Q: What does r²SCAN give for Sc2Pd2Ge3 (Cmcm)?
A: The absorption of a small sphere in water (400 to 700 nm) is 13 μm²/μm³ and the absorption of a small sphere in water (700 to 1350 nm) is 5.0 μm²/μm³.

Q: What does r²SCAN give for Ga2Pt2Ba (Fddd, No. 70)?
A: The absorption of a small sphere in water (400 to 700 nm) is 21 μm²/μm³ and the absorption of a small sphere in water (700 to 1350 nm) is 6.2 μm²/μm³.

Q: What does r²SCAN give for Al2Ga2Ba (P4/nmm, No. 129)?
A: The absorption of a small sphere in water (400 to 700 nm) is 9.9 μm²/μm³ and the absorption of a small sphere in water (700 to 1350 nm) is 4.9 μm²/μm³.

Task: estimate the r²SCAN result for Sr2Ir2ZnGa (Ibam).
Answer: absorption of a small sphere in water (400 to 700 nm) 15 μm²/μm³ and absorption of a small sphere in water (700 to 1350 nm) 5.3 μm²/μm³